DFT results

Task: estimate the DFT-PBE result for a (110) slab of B2 CoAl (18.1 Å thick film).
Answer: mean nearest-neighbor separation 2.445 angstrom, vertical distance between the film's topmost and bottommost nuclei 16.34 angstrom and closest atom–atom distance 2.396 angstrom

Task: estimate the DFT-PBE result for a neutral Al vacancy in rhombohedral InAlB<sub>2</sub>P<sub>4</sub> (space group R3m, #160) (relative to the pure elements, supercell of 32 atoms).
Answer: energy of formation 2.5 eV

Q: What does PBE+D3(BJ) give for cubic MgCdGa<sub>4</sub>O<sub>8</sub> (space group F-43m, #216)?
A: The calculated bandgap energy is 2.2 eV.

Q: What does DFT-PBEsol give for the (100) surface of VO2(B) (space group C2/m) (17.2 Å film)?
A: The average DOS within approximately ±0.4 eV of the Fermi level is 0.404 states/eV per atom, the near-E<sub>F</sub> spin polarization is 84.96 % and the maximum local spin moment is 1.374 μ_B.